DFT results

vdW-DF predicts that a neutral Ir vacancy in Ca2Ir3Si (R-3m) (24-atom cell) has an average DOS within approximately ±0.4 eV of the Fermi level of 0.546 states/eV per atom.
DFT (PBEsol) gives a neutral Ca vacancy (16-fold site) in Ca3Pt7Cu2 (C2/m) (36-atom cell) an average DOS within approximately ±0.4 eV of the Fermi level of 0.531 states/eV per atom.
HSE06 hybrid DFT gives ordered Ta1.5Nb1.5S4 (Pm) an average DOS within approximately ±0.4 eV of the Fermi level of 0.301 states/eV per atom.
r2SCAN meta-GGA predicts that ordered Hf0.5Zr0.5Ge (Pmc2_1) has an average DOS within approximately ±0.4 eV of the Fermi level of 0.281 states/eV per atom.
rSCAN gives Sr2AgPdNi4Au4 (C2) (remark: doubtful: the average over energy may be far from the value at the Fermi level itself, and can even change the other way) an average DOS within approximately ±0.4 eV of the Fermi level of 0.913 states/eV per atom.
BLYP predicts that Ba4Ir2AlGa (Pm) has an average DOS within approximately ±0.4 eV of the Fermi level of 0.841 states/eV per atom.
HSE06 hybrid DFT gives a Si_Sn center in δ-AuSn (Si doping level: 12.5%) an average DOS within approximately ±0.4 eV of the Fermi level of 0.310 states/eV per atom.
HSE06 hybrid DFT gives V2CoAl (I4/mmm) an average DOS within approximately ±0.4 eV of the Fermi level of 0.378 states/eV per atom, a spin polarization P close to the Fermi level of -6.17 % and a maximum local spin moment of 1.461 μ_B.
HSE06 hybrid DFT predicts that Y substituting for Th in ThCuAsO (P4/nmm) (1 in 8) has an average DOS within approximately ±0.4 eV of the Fermi level of 0.075 states/eV per atom.
DFT (PBEsol) gives Sc2NiGa (P4/mmm) an average DOS within approximately ±0.4 eV of the Fermi level of 0.634 states/eV per atom.
v2-sregTM predicts that anti-rutile Ti2N has an average DOS within approximately ±0.4 eV of the Fermi level of 0.496 states/eV per atom.
HSE06 hybrid DFT gives TiNbO4 (Cm) (remark: doubtful: the result may have an error that comes from the set-up or the analysis) an average DOS within approximately ±0.4 eV of the Fermi level of 0.262 states/eV per atom.
HSEsol gives Nb3Ni (Pm-3n) an average DOS within approximately ±0.4 eV of the Fermi level of 0.818 states/eV per atom.
r2SCAN+D3(BJ)+SOC gives LaRhSi (P213) an average DOS within approximately ±0.4 eV of the Fermi level of 0.405 states/eV per atom.
optB88-vdW gives ZrB12 (Fm-3m) an average DOS within approximately ±0.4 eV of the Fermi level of 0.101 states/eV per atom.
HSE06 hybrid DFT predicts that Bi substituting for Ge in Ti3Ge (I4/mmm) (1 in 9) has an average DOS within approximately ±0.4 eV of the Fermi level of 0.699 states/eV per atom.
HISS predicts that a neutral Ne interstitial in Hf3N (P6322) (24-atom cell) (remark: doubtful: the average over energy may be far from the value at the Fermi level itself, and can even change the other way) has an average DOS within approximately ±0.4 eV of the Fermi level of 0.262 states/eV per atom.
DFT (PBEsol) gives BaMg8Al4 (I4/mmm) an average DOS within approximately ±0.4 eV of the Fermi level of 0.401 states/eV per atom.
DFT (PBEsol) predicts that Ga5N4As (R3m) has an average DOS within approximately ±0.4 eV of the Fermi level of 0.140 states/eV per atom.
r2SCAN+rVV10+SOC gives a V_Sn^{×} center in Y6CoSn2 (P31m) (27-atom supercell) an average DOS within approximately ±0.4 eV of the Fermi level of 1.140 states/eV per atom.
vdW-DF3-opt2 gives an Ag_Al center in Ta4AlC3 MAX phase (Ag doping level: 25%) an average DOS within approximately ±0.4 eV of the Fermi level of 0.321 states/eV per atom.
HSE12s predicts that a V_Al^{×} center in Ta2WAl (P4/mmm) (32-atom supercell) has an average DOS within approximately ±0.4 eV of the Fermi level of 0.491 states/eV per atom.
HISS predicts that Fe substituting for Co (site 1 of 3) in NbWCo4 (P-3m1) (1 in 24) has an average DOS within approximately ±0.4 eV of the Fermi level of 0.328 states/eV per atom, a spin polarization P close to the Fermi level of 24.60 %, a total spin magnetic moment of the cell of 53.49 μ_B and a maximum local spin moment of 3.457 μ_B.
HSE06 hybrid DFT predicts that TiVGe (P4/nmm) has an average DOS within approximately ±0.4 eV of the Fermi level of 0.412 states/eV per atom.
HSE06 hybrid DFT gives Hf substituting for Ta in TaWN2 (Cmc21) (1 in 8) an average DOS within approximately ±0.4 eV of the Fermi level of 0.329 states/eV per atom.
mBEEF gives a V_N^{×} center (site 1 of 4) in Ga2AlN2As (Pm) (24-atom supercell) an average DOS within approximately ±0.4 eV of the Fermi level of 0.162 states/eV per atom.
r2SCAN meta-GGA gives a neutral Zr vacancy in ScZrSi (P-62m) (27-atom cell) an average DOS within approximately ±0.4 eV of the Fermi level of 0.888 states/eV per atom.
r2SCAN meta-GGA gives an O_i^{×} center in Co2AuTe4 (I4_1/amd) (28-atom supercell) an average DOS within approximately ±0.4 eV of the Fermi level of 0.345 states/eV per atom.
DFT (PBEsol) predicts that LaPd5 (Cmmm) has an average DOS within approximately ±0.4 eV of the Fermi level of 0.744 states/eV per atom.
DFT (PBEsol) gives a neutral Al-on-Zn antisite (12-fold site) in Au2Zn2Al (P2/c) (30-atom cell) an average DOS within approximately ±0.4 eV of the Fermi level of 0.275 states/eV per atom.
optB88-vdW predicts that LaYS2 (R-3m) has an average DOS within approximately ±0.4 eV of the Fermi level of 0.514 states/eV per atom.
MS2 gives an Os_Hf^{×} center in HfOsP (P31m) (27-atom supercell) an average DOS within approximately ±0.4 eV of the Fermi level of 0.413 states/eV per atom.